DFT results

At the GGA-PBEsol level, an orthorhombic CaSnO3(1 0 0) slab in Pnma (slab thickness = 11.4 Å) shows a surface energy of 1.4 J/m².
According to r²SCAN, a rhombohedral BeCd3S2Te2(11-20) slab in R3m (slab thickness = 4.2 Å) has a surface energy of 0.2 J/m².
At the optPBE-vdW level, the (010) surface of Ga2AlBAs4 in Cm (7.7 Å film) (remark: doubtful: it includes the strain energy of another functional's geometry) shows a surface energy of 0.6 J/m².
According to HSE, the (110) surface of Pd4NiAl5 in P4/mmm (6.3 Å film) (remark: doubtful: it includes the strain energy of another functional's geometry) has a surface energy of 1.4 J/m².
At the DFT-LDA level, a hexagonal Sc4InGaN2(11-20) slab in P-6m2 (slab thickness = 8.0 Å) (remark: doubtful: it includes the strain energy of another functional's geometry) shows a surface energy of 1.7 J/m².
At the r²SCAN+rVV10 level, an orthorhombic CaNiGa2(0 0 1) slab in Cmcm (slab thickness = 17.2 Å) shows a surface energy of 1.5 J/m².
At the r²SCAN+SOC level, a tetragonal Lu2Ni2In(1 0 0) slab in P4/mbm (slab thickness = 10.8 Å) (remark: doubtful: it includes the strain energy of another functional's geometry) shows a surface energy of 1.5 J/m².
According to HISS, the (010) surface of Ca2PdCuAl4 in Amm2 (8.3 Å film) (remark: doubtful: it includes the strain energy of another functional's geometry) has a surface energy of 1.3 J/m².
At the r²SCAN level, the (001) surface of A15 Fe in Pm-3n (5.0 Å film) shows a surface energy of 2.4 J/m². As measured, Fe (bcc, Im-3m) has a mean surface energy of 2.1 J/m².
At the GGA-PBEsol level, a trigonal CaAu2AgAl2(11-20) slab in P-3m1 (slab thickness = 4.4 Å) shows a surface energy of 1.1 J/m².
According to BEEF-vdW, a tetragonal YScSn(1 0 0) slab in P4/nmm (slab thickness = 10.9 Å) (remark: doubtful: it includes the strain energy of another functional's geometry) has a surface energy of 1.3 J/m².
According to HSE, a trigonal BaLa2Se3(10-10) slab in P-3m1 (slab thickness = 15.0 Å) (remark: doubtful: it includes the strain energy of another functional's geometry) has a surface energy of 1.0 J/m².
At the GGA-PBEsol level, a rhombohedral PdNiCu2(11-20) slab in R-3m (slab thickness = 3.9 Å) shows a surface energy of 2.1 J/m².
According to HSE, an orthorhombic InAl4P2As3(1 0 0) slab in Imm2 (slab thickness = 6.0 Å) has a surface energy of 0.9 J/m².
According to DFT-LDA, the (100) surface of SrMgPdSi2 in I-4m2 (8.5 Å film) (remark: doubtful: it includes the strain energy of another functional's geometry) has a surface energy of 1.3 J/m².
According to PET-OMat-S (machine-learned potential), a monoclinic IrPtGe2(0 0 1) slab in P21/m (slab thickness = 18.6 Å) has a surface energy of 1.2 J/m².
At the GGA-PBEsol level, an orthorhombic ZrInSb2(0 1 0) slab in Amm2 (slab thickness = 4.0 Å) shows a surface energy of 0.9 J/m².
At the GGA-PBEsol level, the (100) surface of Mg2AgAlS4 in I-42m (5.7 Å film) shows a surface energy of 0.9 J/m².
According to r²SCAN, a monoclinic CsZnBr3(0 0 1) slab in C2/m (slab thickness = 5.8 Å) has a surface energy of 0.1 J/m².
According to GGA-PBEsol, a rhombohedral Y3C2(11-20) slab in R-3m (slab thickness = 9.0 Å) has a surface energy of 1.6 J/m².
According to WC, the (11-20) surface of Ti2PtCuAl2 in P-6m2 (4.3 Å film) (remark: doubtful: it includes the strain energy of another functional's geometry) has a surface energy of 1.9 J/m².
According to GGA-PBEsol, an orthorhombic PtPd5Cu6(0 1 0) slab in Cmmm (slab thickness = 18.9 Å) has a surface energy of 1.8 J/m².
At the r²SCAN level, the (100) surface of ZrAuGe2 in P4/nmm (13.6 Å film) (remark: doubtful: it includes the strain energy of another functional's geometry) shows a surface energy of 1.4 J/m².
At the PET-OMAD-S (machine-learned potential) level, a monoclinic CuCdAlS3(0 1 0) slab in Cm (slab thickness = 3.8 Å) shows a surface energy of 0.4 J/m².